DFT results

At the r2SCAN+rVV10 level, monoclinic InSe shows a calculated E_gap of 1.3 eV. In the lab, InSe (hexagonal) shows a band gap of 1.32 eV (30 K).
According to r2SCAN, Ho3Co11B4 (P6/mmm, hexagonal) (remark: 4f moments left out; the magnetic order is undecided) has a magnetic moment per atom of 0.6 Bohr magnetons per atom. Measurements on Ho3Co11B4 (phase not stated) find a saturation moment per atom of 0.7656 μB (4.2 K, at 8 T).
At the r2SCAN level, Sc8Ti10N21 (C2/m) shows a compression modulus of 192 GPa.
At the r2SCAN level, Mo3BN5 (P1, triclinic) shows a formation energy from the elements of -0.7 eV per atom.
According to r2SCAN, CuV8O20 (Pmm2, orthorhombic) (remark: the magnetic order is undecided) has a magnetic moment per atom of 0.0 Bohr magnetons per atom.
At the r2SCAN+rVV10 level, Bi2TeSe6 (P-1, triclinic) shows a magnetic moment per atom of 0.0 Bohr magnetons per atom.
At the r2SCAN+U+rVV10 level, ZnSb3O5F (Cc, monoclinic) shows a volume of 15 Å3/atom.
According to r2SCAN+U, CoHfO3 (P6_3cm, hexagonal) has an elastic shear modulus of 70 GPa and a tensile modulus of 187 GPa.